Computed values

rhombohedral MgNi2Cu3 (R-3m), (0001) facet, 12.5 Å film | DFT-HSE06 (remark: doubtful: it includes the strain energy of another functional's geometry) | specific surface energy 1.12 J/m²
FeSeS (P213), (001) surface, 5.5 Å film | r²SCAN+rVV10 | specific surface energy 1.26 J/m²
orthorhombic Y2Cu2Ga (Immm), (100) facet, 6.2 Å film | DFT-PBEsol | specific surface energy 1.42 J/m²
tetragonal Ni3Si (I4/mmm), (100) facet, 3.5 Å film | DFT (LDA) (remark: doubtful: it includes the strain energy of another functional's geometry) | specific surface energy 2.82 J/m²